First-principles data

## Ag7RhF12 [R-3, rhombohedral]
r²SCAN results
magnetization M: 0.10 Bohr magnetons per atom

## MnTeI [Pmmn, orthorhombic]
r²SCAN+rVV10 results
magnetization M: 1.33 Bohr magnetons per atom

## VCoRuPt [Pmmm, orthorhombic]
r²SCAN results
magnetization M: 0.38 Bohr magnetons per atom

## Ag3(CO3)2 [P-1, triclinic]
r²SCAN+rVV10 results
magnetization M: 0.00 Bohr magnetons per atom

## Fe4Ni [Fmmm, orthorhombic]
r²SCAN results
magnetization M: 2.29 Bohr magnetons per atom
expt.: Fe0.8Ni0.2 (alloy): saturation moment per atom = 2.22 μB

## Sc3RhO [I4/mcm]
r²SCAN results
magnetization M: 0.20 Bohr magnetons per atom

## Ni7(PO4)6 [C2/m, monoclinic]
r²SCAN+U results
magnetization M: 0.00 Bohr magnetons per atom

## FeNi2AuN [P4/mmm, tetragonal]
r²SCAN results
magnetization M: 0.00 Bohr magnetons per atom

## Rb3LaU2Se6 [C2/m, monoclinic]
r²SCAN+rVV10 results
magnetization M: 0.50 Bohr magnetons per atom

## KReH2Br8 [P-1, triclinic]
r²SCAN+rVV10 results
magnetization M: 0.17 Bohr magnetons per atom

## CoNi2Cu [P4/mmm, tetragonal]
r²SCAN results
magnetization M: 0.78 Bohr magnetons per atom

## Ba3Mo2O8 [C2, monoclinic]
r²SCAN+U results
magnetization M: 0.00 Bohr magnetons per atom

## MgTi2Co3 [P4/mmm]
r²SCAN results
magnetization M: 0.24 Bohr magnetons per atom

## ordered Hf0.5Ti0.5Al [P4/mmm, tetragonal]
r²SCAN results
magnetization M: 0.00 Bohr magnetons per atom

## V(SO4)2Cl [C2/m, monoclinic]
r²SCAN+rVV10 results
magnetization M: 0.17 Bohr magnetons per atom

## Hf3Co2Ni3 [P-62m]
r²SCAN results
magnetization M: 0.00 Bohr magnetons per atom